Computed values

r2SCAN + one-dimensional multiphonon theory with HSE06 coupling run on m-HfO2, Re substituting for Hf (ReHf), spin magnetic moments of 1 and 0 μB in charge states -4 and -5, respectively (remark: an unsure charge correction; the repulsion is overstated; such values missed their lab check badly, and real capture can be far faster) finished: direct MPE electron capture cross section at 300 K (initial charge -4) = 1.8e-22 cm²
DD-r2SCAN + one-dimensional multiphonon theory with HSE06 coupling run on alpha-quartz SiO2 [P3221], vacancy of O, net spin 1 μB at charge +1 and 0 μB at charge 0, in a metastable form at charge 0 (remark: one charge is never the lowest (negative U); other routes probably dominate; such values missed their lab check badly, and real capture can be far faster) finished: direct MPE electron capture cross section at 300 K (initial charge +1) = 1.6e-18 cm²
r2SCAN + one-dimensional multiphonon theory with HSE06 coupling run on 4H-SiC [P6_3mc], Pt in an interstitial position (Pt_i), spin magnetic moments of 1 and 0 μB in charge states -1 and -2, respectively (remark: such values missed their lab check badly, and real capture can be far faster) finished: direct MPE electron capture cross section at 300 K (initial charge -1) = 1.8e-18 cm²
HISS + one-dimensional multiphonon theory with HSE06 coupling run on wurtzite GaN [P6_3mc], Ga-on-N antisite (GaN), spin magnetic moments of 3 and 2 μB in charge states +1 and 0, respectively (remark: from an extrapolated curve; other routes probably dominate; such values missed their lab check badly, and real capture can be far faster) finished: direct MPE electron capture cross section at 300 K (initial charge +1) = 2.5e-19 cm²
r2SCAN + one-dimensional multiphonon theory with HSE06 coupling run on β-Si3N4, Pd substituting for Si (PdSi), spin magnetic moments of 3 and 2 μB in charge states -1 and -2, respectively (remark: the spin is unsure; from an extrapolated curve; other routes probably dominate; such values missed their lab check badly, and real capture can be far faster) finished: hole capture cross section by direct multiphonon emission at 300 K for the defect in charge state -2 = 2e-20 cm²
r2SCAN + one-dimensional multiphonon theory with HSE06 coupling run on InGaZnO4 [P2/m], H in an interstitial position paired with the Zn vacancy (H_i–V_Zn), ordered cations, spin moment of 1 μB in the +2 charge state and 0 μB in the +1 charge state (remark: one charge would lose its carrier to a band; other routes probably dominate; depends on where the coupling is taken; such values missed their lab check badly, and real capture can be far faster) finished: direct MPE electron capture cross section at 300 K (initial charge +2) = 1.3e-18 cm²
DD-r2SCAN + one-dimensional multiphonon theory with HSE06 coupling run on diamond cubic Si [Fd-3m], Pt on Si's site next to Sn on Si's site, net spin 0 μB at charge +2 and 1 μB at charge +1 (remark: such values missed their lab check badly, and real capture can be far faster) finished: hole capture cross section by direct multiphonon emission at 300 K for the defect in charge state +1 = 1.7e-16 cm²